First-principles data

Calculations on an H atom (neighbours Ga at 1.67 Å (which has 3 O), In at 2.04 Å (5 O), In at 2.40 Å (5 O); nearest O at 2.52 and 2.59 Å) at an O vacancy holding two H (charge +2; as one H on metal and a hydroxyl; the missing O was bonded to 2 In and 1 Ga; nearest metals Ga at 1.9 Å, In at 2.0 Å, In at 2.3 Å, Ga at 3.3 Å and Zn at 3.6 Å) in melt-quenched amorphous InGaZnO4 (quench rate 3 K/ps) with HSE06 on r²SCAN geometries (remark: such values missed their lab check, which had only other elements; a learned potential made the glass) yield a ²H quadrupole coupling constant C_Q of 0.061 MHz and an asymmetry parameter η of the electric field gradient tensor of 0.46.